{"formula": "triclinic V2O5", "sg": "P1", "xc": "r²SCAN+rVV10", "bulk modulus [GPa]": 100, "measured": "V2O5 (Pmmn): bulk modulus = 50 GPa"}
{"formula": "tetragonal ZrTaSi2AsSe", "sg": "P4/nmm", "xc": "r2SCAN", "bulk modulus [GPa]": 66}
{"formula": "monoclinic Ga4As2O9", "sg": "P2/m", "xc": "r2SCAN", "bulk modulus [GPa]": 120}
{"formula": "hexagonal Hf2NbWC4", "sg": "P6_3/mmc", "xc": "r2SCAN", "bulk modulus [GPa]": 300}
{"formula": "cubic Lu3Sb5O12", "sg": "I-43m", "xc": "r2SCAN", "bulk modulus [GPa]": 77}
{"formula": "cubic La3AlBr3", "sg": "I4_132", "xc": "r²SCAN+rVV10", "bulk modulus [GPa]": 31}
{"formula": "orthorhombic CsY2CuSe4", "sg": "Cmcm", "xc": "r²SCAN+rVV10", "bulk modulus [GPa]": 52}
{"formula": "Cd2SnSe4", "sg": "I-4", "xc": "r²SCAN+rVV10", "bulk modulus [GPa]": 35}